Computed values

am-InGaZnO₄, O atom (bonded to 1 In, 2 Ga and 1 Zn; 2.92 Å from the defect) at an O vacancy holding two H (charge 0; as two H on metals; the missing O was bonded to 1 In, 1 Ga and 1 Zn; nearest metals Ga at 1.9 Å, Zn at 2.3 Å, In at 2.5 Å, Ga at 2.8 Å and Ga at 3.1 Å) by HSE06 on r²SCAN geometries (remark: such values missed their lab check; a learned potential made the glass; includes a lasting rearrangement of the glass; the sign means little, as η is near 1) -> ¹⁷O quadrupolar coupling constant C_Q 3.53 MHz